compound & space group & system & theory & remark & log10 of the vacancies per host atom needed to trap half of the B (100 °C) & log10 of the vacancies per host atom needed to trap half of the B (400 °C) & log10 of the vacancies per host atom needed to trap half of the B (800 °C) \\
\hline
MoN & Pnma, #62 & bound B–vacancy pair, with the vacancy on the Mo site, & RPBE on rescaled r2SCAN geometries & not checked against measurements & -31.2 & -17.2 & -10.6 \\
Mo3Al & Pm-3n & B trapped at a vacancy of Mo & RPBE on rescaled r2SCAN geometries & not checked against measurements & -40.3 & -22.9 & -14.8 \\
HfC & Fm$\bar{3}$m, #225 & bound B–vacancy pair, with the vacancy on the C site, & PBEsol on rescaled r2SCAN geometries & not checked against measurements & -36.7 & -20.1 & -12.5 \\